| compound | symmetry | case | method | true axial stress σt under 10% tensile strain [GPa] |
|---|---|---|---|---|
| Cu | Fm-3m | ordered alloy with Pb on 1 of 16 Cu sites, neutral Cu15Pb cell of symmetry Im-3m, in tension along [110], other stresses relaxed | PBEsol | 2.90 |